Relaxed structures from a DFT study of Be on Si's site next to interstitial F in SiC (P63mc)

They can include metastable forms and reference structures, such as a clean host or a free molecule. Learned potentials proposed many of the starting structures, and made any amorphous part.

A periodic cell (BeC200FSi199, charge -3), relaxed in r2SCAN:
401
Lattice="15.3894 0 0 -7.6947 13.3276 0 0 0 20.1543" pbc="T T T"
Si -0.001 0.001 0.001
Si 3.078 0.002 -0.001
Si 6.156 0.002 0.001
Si 9.233 0.001 0
Si 12.311 0 0.001
Si 1.539 2.666 0
Si 4.617 2.666 0.001
Si 7.694 2.666 0.002
Si 10.771 2.665 0
Si -3.079 5.33 0.001
Si 0 5.331 0.001
Si 3.078 5.331 0.001
Si 6.155 5.331 0.001
Si 9.232 5.33 0.001
Si -4.618 7.996 0.001
Si -1.539 7.997 0.001
Si 1.539 7.997 0.001
Si 4.617 7.996 0
Si 7.693 7.996 -0.001
Si -3.078 10.663 0.001
Si 0 10.663 0.001
Si 6.155 10.663 0.001
C 0 0.001 1.885
C 3.08 0.001 1.884
C 6.155 0.001 1.888
C 9.231 0.001 1.884
C 12.31 0.001 1.884
C -1.54 2.669 1.879
C 1.541 2.668 1.885
C 4.617 2.666 1.889
C 7.694 2.666 1.889
C 10.77 2.667 1.884
C -3.079 5.332 1.886
C 0 5.332 1.887
C 3.078 5.331 1.888
C 6.155 5.331 1.889
C 9.233 5.331 1.888
C -4.617 7.996 1.887
C -1.54 7.997 1.888
C 1.538 7.996 1.887
C 4.616 7.994 1.885
C 7.695 7.994 1.884
C -6.154 10.661 1.879
C -3.078 10.663 1.887
C -0.001 10.662 1.886
C 3.075 10.661 1.879
C 6.155 10.661 1.885
Si -0.002 1.781 2.519
Si 3.076 1.777 2.523
Si 6.156 1.777 2.524
Si 9.235 1.776 2.525
Si 12.312 1.78 2.52
Si -1.54 4.442 2.523
Si 1.538 4.443 2.523
Si 4.616 4.443 2.524
Si 7.695 4.442 2.524
Si 10.772 4.442 2.523
Si -3.079 7.108 2.523
Si 0 7.108 2.523
Si 3.077 7.109 2.523
Si 6.155 7.11 2.523
Si 9.233 7.108 2.522
Si -4.618 9.774 2.522
Si -1.539 9.775 2.523
Si 1.539 9.774 2.523
Si 4.612 9.773 2.519
Si 7.697 9.773 2.517
Si -6.154 12.437 2.517
Si -3.078 12.44 2.522
Si 0 12.44 2.523
Si 3.075 12.437 2.52
Si 6.154 12.44 2.529
C -0.001 1.789 4.398
C 3.077 1.777 4.416
C 6.156 1.777 4.416
C 9.234 1.777 4.415
C 12.311 1.787 4.399
C -1.54 4.446 4.41
C 1.539 4.445 4.413
C 4.616 4.443 4.416
C 7.695 4.443 4.416
C 10.772 4.445 4.412
C -3.078 7.109 4.414
C -0.001 7.109 4.414
C 3.075 7.107 4.413
C 6.155 7.109 4.416
C 9.235 7.107 4.413
C -4.616 9.773 4.411
C -1.54 9.774 4.414
C 1.535 9.772 4.41
C 4.607 9.768 4.398
C 7.703 9.768 4.397
C -6.147 12.435 4.397
C -3.076 12.439 4.413
C -0.003 12.439 4.412
C 3.069 12.434 4.399
C 6.155 12.44 4.413
Si 0.012 0.009 5.033
Si 12.296 0.009 5.044
Si 1.533 2.667 5.045
Si 4.616 2.664 5.045
Si 7.698 2.663 5.047
Si 10.778 2.665 5.05
Si -3.078 5.33 5.044
Si -0.003 5.331 5.044
Si 3.075 5.333 5.044
Si 6.156 5.333 5.045
Si 9.236 5.331 5.044
Si -4.617 7.998 5.043
Si -1.54 7.997 5.042
Si 1.537 8 5.044
Si 4.613 8.001 5.045
Si 7.697 8 5.044
Si 6.154 10.647 5.033
Si -3.079 10.662 5.043
Si 0.001 10.662 5.044
Si 9.231 10.664 5.046
Si -4.618 13.324 5.044
Si -1.538 13.326 5.044
Si 1.542 13.323 5.05
Si 13.848 2.664 5.052
Si 3.078 10.665 5.052
C 0.077 0.046 6.862
C 3.095 0 6.928
C 6.156 0 6.928
C 12.233 0.045 6.87
C -1.541 2.677 6.922
C 1.545 2.682 6.929
C 4.618 2.666 6.93
C 7.695 2.665 6.93
C 10.767 2.681 6.925
C -3.079 5.336 6.928
C 0 5.335 6.927
C 3.077 5.332 6.929
C 6.156 5.33 6.93
C 9.234 5.331 6.928
C -4.617 7.996 6.928
C -1.54 7.997 6.928
C 1.535 7.995 6.927
C 4.606 7.983 6.929
C 7.704 7.982 6.928
C 6.154 10.572 6.862
C -6.153 10.66 6.925
C -3.078 10.662 6.928
C -0.005 10.661 6.928
C 3.067 10.658 6.922
C 1.522 13.325 6.925
Si 1.55 0.896 7.549
Si 6.154 8.872 7.549
Si 4.621 0.885 7.561
Si 7.699 0.882 7.566
Si 10.763 0.894 7.588
Si 13.841 0.865 7.61
Si 12.316 3.547 7.565
Si -0.012 3.55 7.566
Si 3.076 3.558 7.561
Si 6.159 3.552 7.561
Si 9.241 3.554 7.566
Si -1.541 6.219 7.56
Si 1.535 6.222 7.561
Si 4.613 6.22 7.561
Si 7.7 6.218 7.561
Si 10.774 6.22 7.56
Si -3.079 8.886 7.559
Si 0 8.887 7.56
Si 3.075 8.897 7.566
Si 9.232 8.894 7.561
Si -4.626 11.548 7.561
Si -1.538 11.55 7.56
Si 1.547 11.55 7.565
Si 4.632 11.571 7.61
Si 7.66 11.571 7.568
F 6.161 12.436 8.182
C 10.75 0.902 9.439
C 1.554 0.89 9.451
C 4.62 0.887 9.456
C 7.688 0.883 9.458
C 13.88 0.977 9.489
C 0.009 3.581 9.46
C 3.081 3.556 9.456
C 6.157 3.553 9.456
C 9.235 3.563 9.458
C 12.31 3.566 9.458
C -1.54 6.224 9.456
C 1.537 6.221 9.457
C 4.616 6.216 9.456
C 7.697 6.218 9.456
C 10.773 6.222 9.456
C -3.078 8.885 9.456
C -0.004 8.884 9.456
C 3.059 8.864 9.46
C 6.162 8.871 9.451
C 9.241 8.878 9.459
C -4.607 11.548 9.459
C -1.54 11.549 9.456
C 1.528 11.546 9.458
C 4.555 11.481 9.489
C 7.751 11.518 9.503
Si 3.073 0.002 10.071
Si 6.161 0.002 10.074
Si 9.279 0.014 10.06
Be 12.303 0.005 10.094
Si 15.351 0.025 10.074
Si 10.783 2.62 10.06
Si -1.537 2.665 10.089
Si 1.532 2.662 10.068
Si 4.617 2.664 10.073
Si 7.704 2.66 10.07
Si 0.003 5.333 10.076
Si 3.077 5.332 10.074
Si 6.157 5.331 10.073
Si 9.234 5.326 10.074
Si 12.309 5.323 10.074
Si -1.539 7.997 10.075
Si 1.538 7.993 10.076
Si 4.616 8.005 10.068
Si 7.69 8 10.071
Si 10.772 7.994 10.076
Si -6.143 10.655 10.1
Si -3.076 10.664 10.076
Si 0.006 10.668 10.074
Si 3.079 10.661 10.089
Si 6.115 10.683 10.074
C 0.002 0.003 11.979
C 12.309 0.001 12.001
C -1.539 2.682 11.989
C 1.538 2.667 11.967
C 4.617 2.665 11.967
C 7.696 2.665 11.967
C 10.775 2.665 11.966
C -3.078 5.334 11.97
C -0.002 5.336 11.972
C 3.077 5.332 11.968
C 6.156 5.331 11.967
C 9.235 5.332 11.969
C -4.615 7.996 11.971
C -1.54 7.997 11.97
C 1.534 7.996 11.972
C 4.615 7.997 11.967
C 7.696 7.997 11.969
C -6.143 10.655 11.991
C -3.076 10.661 11.971
C -0.002 10.661 11.97
C 3.063 10.654 11.989
C 6.154 10.659 11.979
C -4.616 13.326 11.969
C -1.539 13.326 11.969
C 1.541 13.326 11.966
Si 12.313 1.741 12.575
Si -0.01 1.775 12.592
Si 3.073 1.776 12.59
Si 6.159 1.776 12.59
Si 9.245 1.77 12.585
Si -1.541 4.439 12.6
Si 1.536 4.441 12.592
Si 4.616 4.443 12.591
Si 7.698 4.44 12.59
Si 10.776 4.43 12.588
Si -3.079 7.105 12.595
Si 0 7.108 12.596
Si 3.078 7.112 12.592
Si 6.155 7.113 12.59
Si 9.233 7.108 12.593
Si -4.614 9.772 12.604
Si -1.537 9.776 12.595
Si 1.541 9.777 12.6
Si 4.613 9.784 12.592
Si 7.688 9.781 12.593
Si -6.165 12.442 12.593
Si -3.078 12.44 12.593
Si 0.012 12.443 12.588
Si 3.11 12.455 12.575
Si 6.123 12.458 12.573
C 0 1.779 14.498
C 3.078 1.777 14.493
C 6.156 1.777 14.492
C 9.234 1.777 14.493
C 12.311 1.786 14.5
C -1.539 4.449 14.501
C 1.538 4.443 14.494
C 4.616 4.443 14.492
C 7.695 4.442 14.492
C 10.773 4.444 14.493
C -3.078 7.109 14.496
C -0.001 7.109 14.497
C 3.077 7.108 14.494
C 6.155 7.108 14.493
C 9.234 7.108 14.495
C -4.613 9.771 14.502
C -1.54 9.773 14.496
C 1.533 9.77 14.501
C 4.615 9.773 14.498
C 7.696 9.772 14.497
C -6.153 12.439 14.497
C -3.078 12.439 14.495
C -0.001 12.438 14.493
C 3.07 12.435 14.5
C 6.162 12.436 14.499
Si 3.076 -0.001 15.112
Si 6.158 -0.001 15.11
Si 12.311 0 15.097
Si 1.535 2.664 15.111
Si 4.617 2.665 15.11
Si 7.699 2.663 15.109
Si 10.778 2.663 15.109
Si 13.845 2.665 15.111
Si -3.079 5.33 15.113
Si -0.002 5.332 15.114
Si 3.076 5.332 15.111
Si 6.156 5.332 15.11
Si 9.236 5.33 15.11
Si -4.616 7.996 15.115
Si -1.54 7.997 15.114
Si 1.537 7.998 15.114
Si 4.616 8.001 15.111
Si 7.694 7.999 15.112
Si -6.157 10.663 15.112
Si -3.077 10.662 15.115
Si 0 10.663 15.113
Si 3.076 10.667 15.111
Si 6.156 10.668 15.11
Si 1.544 13.324 15.109
Si 7.69 13.325 15.11
C 0.001 0.001 17.007
C 3.078 0.001 17.005
C 6.155 0.001 17.004
C 9.231 0.001 17.006
C 12.311 0 17.003
C -1.538 2.667 17.008
C 1.54 2.667 17.005
C 4.617 2.666 17.003
C 7.694 2.666 17.004
C 10.77 2.667 17.006
C -3.079 5.332 17.007
C 0.001 5.332 17.007
C 3.078 5.331 17.004
C 6.155 5.331 17.003
C 9.233 5.331 17.004
C -4.617 7.996 17.007
C -1.539 7.997 17.007
C 1.539 7.995 17.007
C 4.617 7.995 17.005
C 7.694 7.996 17.005
C -6.156 10.662 17.006
C -3.077 10.663 17.007
C -0.001 10.663 17.007
C 3.077 10.66 17.008
C 6.155 10.661 17.007
Si 1.537 0.889 17.634
Si 4.617 0.889 17.633
Si 7.696 0.889 17.633
Si 10.774 0.888 17.631
Si 13.848 0.888 17.632
Si -0.001 3.553 17.634
Si 3.078 3.554 17.633
Si 6.156 3.554 17.633
Si 9.234 3.553 17.633
Si 12.311 3.553 17.633
Si -1.54 6.219 17.635
Si 1.539 6.22 17.635
Si 4.617 6.22 17.633
Si 7.694 6.219 17.633
Si 10.772 6.219 17.635
Si -3.078 8.885 17.635
Si 0 8.886 17.635
Si 3.078 8.886 17.634
Si 6.155 8.887 17.634
Si 9.232 8.885 17.633
Si -4.618 11.552 17.633
Si -1.539 11.552 17.635
Si 1.54 11.552 17.633
Si 4.616 11.553 17.632
Si 7.693 11.552 17.633
C 1.54 0.89 19.53
C 4.617 0.89 19.529
C 7.693 0.89 19.53
C 10.772 0.889 19.529
C 13.85 0.889 19.529
C 0.001 3.555 19.53
C 3.079 3.555 19.529
C 6.155 3.554 19.53
C 9.232 3.555 19.53
C 12.31 3.555 19.529
C -1.539 6.22 19.531
C 1.539 6.219 19.531
C 4.617 6.218 19.529
C 7.694 6.218 19.529
C 10.771 6.219 19.531
C -3.078 8.885 19.531
C 0 8.885 19.531
C 3.078 8.884 19.53
C 6.155 8.884 19.53
C 9.233 8.884 19.529
C -4.616 11.552 19.529
C -1.539 11.552 19.531
C 1.537 11.551 19.529
C 4.616 11.551 19.529
C 7.694 11.551 19.529
Si -1.54 2.666 20.152
Si -6.156 10.662 20.151
Si 3.077 10.663 20.152
